TiPtSi2 (Pmn21), (100) surface, 6.0 Å film by HSE => calculated E_gap 0.00 eV
Sc4SiPS2, (100) film, ≈10 Å thick, Sc → Al substitution at the outermost Sc sites by HSE => calculated E_gap 0.00 eV